Calculated properties

Within GGA-PBE, AgCuAl (space group C2/m) ((001) biaxial strain, ε = +3%) is found to have a density of states within about 0.2 eV of the Fermi energy of 0.241 states/eV per atom.
In the lab, Ru (P63/mmc) at ambient pressure shows a melting point of 2333 °C. Within GGA-PBEsol, hcp Ru (space group P63/mmc) (at 6 GPa) is found to have a density of states within about 0.2 eV of the Fermi energy of 0.772 states/eV per atom, a Fermi velocity averaged over the Fermi surface of 6.730 10⁵ m/s and a temperature of fusion (T_fus) of 2926 K.